crystal & symmetry & system & theory & unit-cell edge length a [Å] & b-axis length [Å] & lattice parameter c [Å] & mean dopant–neighbour distance over the 4 closest atoms [Å] & change in average atomic volume [%] \\
\hline
Al$_{6}$Sb$_{5}$As & Pm, monoclinic & Te incorporated on the Sb sublattice (TeSb) (site 2 of 5), site fraction 1/10 & GGA-PBEsol & 7.486 & 4.320 & 10.49 & 2.744 & 0.237 \\